{"compound": "oxygen vacancy (V_O) in amorphous indium gallium oxide with In:Ga = 1:5", "system": "180-atom supercell, sample 5, EF at the CBM, referenced to ½O2", "method": "HSE06 (relaxed in HSE06)", "remark": "a learned potential made the glass; not checked against measurements; corrected for the glass's own relaxation", "site-minimum formation energy, charge +2 [eV]": 3.10, "site-minimum formation energy, charge 0 [eV]": 2.55}
{"compound": "non-crystalline SiO2 carrying 4.1 OH per nm² of surface", "system": "C atom (in C8H11O2Si; bonded to 2 C and Si) of the adsorbed product of the step O-H* + SiPh(OMe)3 → O-SiPh(OMe)2* + MeOH, adsorbed at an areal density of 0.69/nm²", "method": "PBEsol ΔSCF on r2SCAN+rVV10 geometries", "remark": "not checked against measurements; one small patch, and a learned potential made the glass; the surface is metastable, as it has a lower form; the product may have lower forms", "core-level C 1s binding-energy shift (relative to C bonded to 2 C and Si in gaseous SiPh(OMe)3) [eV]": -0.10}
{"compound": "aqueous reaction H2SO4 + Al(OH)2(NHAl(OH)2(H2O))(H2O) → S(O)2(OH)(OAl(OH)2(H2O)) + Al(OH)2(NH2)(H2O)", "system": "1 molar in pure water, molecules treated as undissociated, explicit solvent omitted", "method": "PBE0-D3(BJ)/SMD//B3LYP-D4", "remark": "checked against only a few measurements", "Gibbs free energy change for the reaction at 25 °C [kJ mol⁻¹]": -85.0}
{"compound": "CuAl2", "space_group": "I4/mcm, #140", "system": "aluminum vacancy diffusion, self-diffusion", "method": "PBEsol on r2SCAN geometries", "remark": "not checked against measurements; activation energies built on it missed their lab check", "migration barrier within the (110) plane [eV]": 0.54, "upper bound on the migration barrier for three-dimensional diffusion [eV]": 1.05}